Computed values

| Compound | Case | Theory | Remark | Total intrinsic atomic orbital charge on the outer waters [e] |
|---|---|---|---|---|
| [Co(C2O4)(OH)(H2O)3]⁰(aq) | octahedral, singlet, ligand bound by 2 carboxyl O; ligand, in any protonation state: oxalate | ωB97M-V/SMD//B3LYP-D4 with 12 explicit outer waters | - | 0.09 |
| [Mn(C5H7O2)(OH)(H2O)3]⁰(aq) | octahedral, sextet, ligand bound by 2 carbonyl O; ligand, in any protonation state: acetylacetonate | ωB97M-V/SMD//B3LYP-D4 with 12 explicit outer waters | - | -0.11 |
| [Zr(C2H4NO2)(OH)(H2O)4]²⁺ dissolved in water | pentagonal bipyramidal, singlet, ligand bound by 1 O on N and 1 carbonyl O, protonated at amide N; ligand, in any protonation state: acetohydroxamate | ωB97M-V/SMD//B3LYP-D4 with 12 explicit outer waters | - | 0.63 |
| [Sn(C6H5O7)(OH)3]²⁻ anion in water | octahedral, singlet, ligand bound by 1 alcohol O and 2 carboxyl O, protonated at carboxyl O; ligand, in any protonation state: citrate | ωB97M-V/SMD//B3LYP-D4 with 12 explicit outer waters | - | -0.63 |
| aqueous [Ag(C2H4NO2)(OH)]⁻ ion | linear, singlet, ligand bound by 1 amine N; ligand, in any protonation state: glycinate | ωB97M-V/SMD//B3LYP-D4 with 12 explicit outer waters | - | -0.51 |
| aqueous [TeO2(C2H4NO2)2(OH)]⁻ ion | octahedral, singlet, ligand bound by 2 amine N and 1 carboxyl O; ligand, in any protonation state: glycinate | ωB97M-V/SMD//B3LYP-D4 with 12 explicit outer waters | - | -0.35 |
| [Sn(C2H4NO2)2]⁰(aq) | pyramidal, with the ion at the apex, singlet, ligand bound by 2 amine N and 2 carboxyl O; ligand, in any protonation state: glycinate | ωB97M-V/SMD//B3LYP-D4 with 12 explicit outer waters | - | -0.09 |
| aqueous [TeO(H2PO4)2(OH)3]⁻ ion | octahedral, singlet, ligand bound by 2 phosphoryl O, protonated at phosphoryl O ×4; ligand, in any protonation state: phosphate | ωB97M-V/SMD//B3LYP-D4 with 12 explicit outer waters | a species may have a lower form | 0.05 |